one B atom filling a single Ni vacancy 4.3 Å beneath the Al-terminated (100) facet of NiAl was studied in rev-vdW-DF2, where its height h of B above the top atoms of the bare surface equals -4.46 angstrom, its B displacement from the ideal lattice site equals 0.16 angstrom, its nearest-neighbor B–Al distance equals 2.39 angstrom, its nearest-neighbor B–Ni distance equals 2.64 angstrom, its Bader effective charge of B equals -1.85 e and its largest host-lattice atomic displacement u<sub>max</sub> equals 0.19 angstrom.